With r2SCAN+rVV10, we obtain for the band of the C-O stretch of O bonded to C and Hf (mixed with the Si-O stretch of O bonded to Hf and Si; the lower in wavenumber of 2 such; one mode per cell) at the reacting site after the step O-HfCl3* + iPrOH → O-HfCl2(OiPr)* + HCl (earlier: HfCl4 binds at O-H and loses Cl as HCl) on low-cristobalite SiO2(101) (single-silanol coverage: 4.9 nm⁻²) (1.6 nm² supercell) (remark: such values missed their lab check in r2SCAN+rVV10; the product may have lower forms) a harm. freq. of 1029 1/cm.